Calculated properties

- aqueous cleavage of the Ge-Ge bond of Ge(OH)2-Ge on an edge of a ten-atom cage cut from germanium and capped with H, as on a (100) face (a cluster model of germanium) by OH⁻, 3 extra explicit H2O, [etchant] = 1 M, associative pathway: r²SCAN-D4/SMD//B3LYP-D4 (remark: this method missed its lab check; the change with temperature is unreliable; ωB97M-V's barriers for Ge and SiGe are far above those from measured etch rates) lg(k/s⁻¹) per bond from Eyring theory at 80 °C and c(etchant) = 1 mol/L 2.5
- H-terminated GaP(001)-(2×2), reaction Ga(C2H5)3(g) + H* → Ga(C2H5)2* + C2H6(g) (exchange with a surface group; the molecule's C atom bonds to the surface group's H atom, and the rest of the molecule stays on the surface) at a surface P atom, dimers with one H each, 1.18 nm² simulation cell: ωB97M-V//r²SCAN+rVV10 (remark: not checked against measurements; includes a rearrangement after desorption) desorption energy of the volatile product 0.01 eV
- gas-phase dissociative electron attachment e⁻ + SbMe2(NEt2) → SbMe(NEt2) + CH3⁻: CCSD(T)//ωB97X-D3(BJ) (remark: not checked against measurements) thermochemical threshold at 0 K 2.37 eV
- (101)-oriented α-cristobalite SiO₂ with 4.9 single surface silanol groups per square nanometer, etch step (*NH)SiF2(CH3) + HF(g) + NH3(g) → *NH2 + NH3(g) + SiF3(CH3)(g) (HF breaking the last Si-N back bond, with NH3 as the proton's relay), 1.63 nm² slab model: HSE06-D3(BJ)//r²SCAN+rVV10 with a ωB97M-V cluster correction (remark: r2SCAN+rVV10 missed its lab check on barriers; a lower path may exist) transition state energy ETS referenced to the free reactants -1.05 eV, backward barrier from a reaction intermediate 0.25 eV
- reaction RuO(cymene)* → RuO* + cymene* on Ru(10-11), cymene: p-cymene: harmonic transition-state theory on r²SCAN+rVV10//rev-vdW-DF2 (remark: the same calculation in rev-vdW-DF2 missed its lab check on barriers; the barrier may be far too high, as the path may not begin at the reactant's lowest pose) log₁₀(k_−1/s⁻¹), reverse step, per site with θ = 1 for each reacting adsorbate, T = 300 °C 2.6
- clean InP(111)A-2×2, reaction GaCl3(g) → GaCl2* + Cl* (dissociative adsorption; GaCl2 goes to the P atom and Cl to the In atom) at two bonded surface atoms (bare In and bare P), 1.80 nm² cell: ωB97M-V//r²SCAN+rVV10 (remark: not checked against measurements) binding energy before reaction (negative if bound) -2.20 eV, reaction energy relative to the separated reactants, product at the best site found -0.28 eV
- 4H-SiC in P6₃mc, native carbon interstitial adjacent to a native carbon interstitial, 4H polytype, charge +1, Cs symmetry, local vibrational mode: the 2nd highest of 4, shared by the defect's C and C: r²SCAN harmonic vibrational frequency shift on substituting ¹³C for both ¹²C atoms of the defect -27.1 cm⁻¹, change in harmonic wavenumber when one carbon-12 atom 1.43 Å from the defect's carbon is replaced by carbon-13 -14.4 cm⁻¹
- RuO₂ in P4₂/mnm, boron trapped by the oxygen vacancy, B adjacent to 4 O, including the cost of creating the vacancy, B₂H₆ as B source with H₂ as by-product, elemental reservoir for the removed O: r²SCAN+rVV10 on rescaled r²SCAN geometries (remark: not checked against measurements; run without spin, though r2SCAN would give the crystal moments) E_sol (no ZPE) 2.03 eV, zero-point-corrected dissolution energy (zero-point term from r²SCAN) 1.74 eV
- HfZrO4 in Pc, Al on Hf's site next to N on O's site, polar orthorhombic phase, Hf and Zr in alternate (001) planes, charge -1, spin 1/2, on the O site with 2 Hf and 1 Zr at a mean 2.11 Å, about C1 symmetry, nucleus: Al with 5 O at 1.91 to 2.06 Å and 1 N at 1.97 Å, part of the defect, 1.97 Å from the atom with the most spin: DD-PBE0 on HSE06 geometries (remark: this charge is never the stable one) quadrupole coupling constant CQ(²⁷Al) -5.93 MHz, spin-up minus spin-down electron count in the atom's Voronoi cell -0.003 electrons
- h-BN, hydrogen interstitial adjacent to a nitrogen-on-boron antisite, at the measured lattice, charge 0, spin 1/2, about Cs symmetry, nucleus: N with 1 H at 1.00 Å and 2 B at 1.42 Å, 2.41 Å from the atom with the most spin: HSE isotropic hyperfine parameter A_iso of ¹⁴N 1.69 MHz, nitrogen-14 anisotropic hyperfine parameter (A∥ − a)/2 1.64 MHz, spin-up minus spin-down electron count in the atom's Voronoi cell 0.021 electrons, site-projected net spin of s character (PAW sphere) 0.001 electrons, p-projected spin magnetization within the atom's PAW sphere 0.015 electrons
- m-HfO₂, tungsten atom occupying a hafnium lattice site adjacent to a lanthanum atom occupying a hafnium lattice site, charge +2, spin 1/2, about C1 symmetry, nucleus: Hf with 7 O at 2.00 to 2.57 Å, 2.19 Å from the atom with the most spin: HSE spin-up minus spin-down electron count in the atom's Voronoi cell -0.015 electrons, site-projected net spin of s character (PAW sphere) -0.001 electrons, p-projected spin magnetization within the atom's PAW sphere -0.001 electrons, Nd↑ − Nd↓ in the atom's PAW sphere -0.014 electrons
- nitrogen substituting for oxygen near the interface of amorphous SiO₂ on amorphous InGaZnO₄, d = 0.3 Å from interface 1 into a-SiO₂, first shell 1 In / 1 Si / 1 Zn: HSE (remark: one site in one model; this method missed its lab check) a_iso (14N, atom with the most spin, q = +3) 36.2 MHz